compound, space group, system, method, density of states within about 0.2 eV of the Fermi level [states/eV per atom]
Sc3RuAg2, P4/mmm, -1% uniaxial strain along [001], WC, 0.668
Zn3AuCa, I4mm, -, optB86b-vdW, 0.460
Al3In2CuSc3, P-62m, -, DFT (r2SCAN), 0.484
PdAuAgSn2, P3m1, -, r²SCAN+SOC, 0.305